First-principles data

A neutral Pd vacancy (site 2 of 2) in Pd3AgS4 (P42/m) (32-atom cell) was studied in hybrid DFT (HSE06), where its theoretical energy separation between the highest filled and lowest empty states equals 0.000 eV.
Ba replacing K in CsKZnSn (Amm2) (1-in-8 replacement) was studied in hybrid DFT (HSE06), where its theoretical maximum gap around the Fermi energy equals 0.455 eV and its theoretical energy separation between the highest filled and lowest empty states equals 0.000 eV.
Within hybrid DFT (HSE06), the (11-20) surface of LaAu2ZnAl2 (P-3m1) (8.8 Å film) is found to have a WF of 4.0 eV.
Within DFT (r2SCAN), Co substituting for Pd (6-fold site) in Pd2Ge3 (Pnma) (12.5% Co) is found to have a N(E) within ~0.4 eV of E_F of 0.310 states/eV per atom.
Within hybrid DFT (HSE06), N replacing O (3-fold site) in orthorhombic SrCuO2 (1-in-16 replacement) is found to have a N(E) within ~0.4 eV of E_F of 0.122 states/eV per atom.
Within r2SCAN+SOC, the (110) surface of Au5Cu (P4/mmm) (6.1 Å film) (remark: doubtful) is found to have a N(E) within ~0.2 eV of E_F of 0.354 states/eV per atom.
Within DFT (r2SCAN), MgMnSi (P4/nmm) is found to have a N(E) within ~0.2 eV of E_F of 0.526 states/eV per atom, a spin polarization near the Fermi level of -21.33 % and a highest spin magnetic moment among all atomic sites of 2.670 μ_B.
Within HISS, a two-dimensional structure of CuS2C2O6F6 (P-1) (number of layers: 2) is found to have a VBM depth below vacuum of 9.4 eV.
Within DFT-PBEsol, Hf5Se4 (I4/m) is found to have a N(E) within ~0.4 eV of E_F of 0.490 states/eV per atom.
Within DFT-PBEsol, Cd4FeOSe4 (I-4) is found to have a transverse elastic wave velocity in the polycrystal of 1.627 km s⁻¹ and a Debye temperature Θ_D from the average sound velocity of 190.0 K.
Within sX-LDA, the (010) facet of PtPdTe2Se2 (P21/c) (t_film = 6.5 Å) is found to have an E_vac − E_CBM of 5.6 eV.
VMnGa (I4mm) was studied in DFT (r2SCAN), where its theoretical band gap equals 0.0 eV.